Hf5Nb3In4 in Cm / optB86b-vdW (remark: doubtful: the average over energy may be far from the value at the Fermi level itself, and can even change the other way) / density of states within about 0.4 eV of the Fermi energy 0.829 states/eV per atom
Hf6PdIn2 in P-62m, Hf_i× defect, simulation box of 27 atoms / HSE06 hybrid DFT / density of states within about 0.4 eV of the Fermi energy 0.631 states/eV per atom